Simulation summary

trigonal SnGe8Si3 (space group P3m1) was studied in GFN1-xTB (tight binding), where its lowest zone-centre optic mode frequency (negative when imaginary) equals 26.17 cm⁻¹.

trigonal In6As5Sb (space group P3m1) was studied in GGA-PBEsol, where its lowest zone-centre optic mode frequency (negative when imaginary) equals 24.73 cm⁻¹.

RbPaF6 (space group Cmme) was studied in rVV10, where its lowest zone-centre optic mode frequency (negative when imaginary) equals -90.24 cm⁻¹.

Within r2SCAN+D3(BJ), orthorhombic CBr3F (space group Pnma) is found to have a lowest zone-centre optic mode frequency (negative when imaginary) of 13.95 cm⁻¹.

Within PET-MAD-S 1.6 (machine-learned potential), rhombohedral ordered Ga0.875Al0.125As0.25Sb0.75 (space group R3m) is found to have a lowest zone-centre optic mode frequency (negative when imaginary) of 25.47 cm⁻¹.

Within HSE06, rhombohedral SnIn2Ni4Ca (space group R-3m) is found to have a lowest zone-centre optic mode frequency (negative when imaginary) of 68.55 cm⁻¹.

La5SeP4 (space group R-3m) was studied in PET-MAD-S 1.6 (machine-learned potential), where its lowest zone-centre optic mode frequency (negative when imaginary) equals 55.15 cm⁻¹.

monoclinic SnCu2O4 (space group C2/m) was studied in MACE-MPA-0 (machine-learned potential), where its lowest zone-centre optic mode frequency (negative when imaginary) equals 94.46 cm⁻¹.

tetragonal BiScCd (space group P4/nmm) was studied in vdW-DF2, where its lowest zone-centre optic mode frequency (negative when imaginary) equals 45.06 cm⁻¹.

rhombohedral Ga5N4P (space group R3m) was studied in PET-MAD-S 1.6 (machine-learned potential), where its lowest zone-centre optic mode frequency (negative when imaginary) equals 68.87 cm⁻¹.

cubic PtKF3 (space group Pm-3m) was studied in PET-MAD-S 1.6 (machine-learned potential), where its lowest zone-centre optic mode frequency (negative when imaginary) equals 65.89 cm⁻¹.

rhombohedral ordered In0.125Ga0.375Al0.5As (space group R3m) was studied in MACE-MPA-0+D3(BJ) (machine-learned potential), where its lowest zone-centre optic mode frequency (negative when imaginary) equals 28.50 cm⁻¹.

Nb2CSb MAX phase was studied in HSE06, where its lowest zone-centre optic mode frequency (negative when imaginary) equals 92.78 cm⁻¹.

Within PET-MAD-S 1.6+D3(BJ) (machine-learned potential), monoclinic C5H5FAtN (space group P2_1/m) is found to have a lowest zone-centre optic mode frequency (negative when imaginary) of -32.33 cm⁻¹.

La2Au6Zn (space group P-3m1) was studied in GGA-PBEsol, where its lowest zone-centre optic mode frequency (negative when imaginary) equals 45.53 cm⁻¹.

monoclinic Al3Cu2CoHfScLi (space group Pm) was studied in PET-OMat-S (machine-learned potential), where its lowest zone-centre optic mode frequency (negative when imaginary) equals 98.29 cm⁻¹.